DFT results

rutile SnO₂ (P4₂/mnm), Liᵢ, in the lowest form on its migration path
functional: r2SCAN
remark: not checked against measurements
lowest eigenvalue of the elastic dipole tensor in charge state +1, with the Fermi level at the VBM (positive for lattice expansion): 2.1 eV
P_2 (principal elastic dipole components ordered P_1 ≤ P_2 ≤ P_3, positive = expansive), q = +1, E_F = E_VBM: 6.1 eV
largest principal value of the elastic dipole tensor in charge state +1 with the Fermi level at the VBM (positive for lattice expansion): 6.1 eV